v2-sregTM gives MnMo₇ (P4/mmm, tetragonal) (+0.8% biaxial strain in the (100) plane) a net spin moment of 0.23 μB/atom.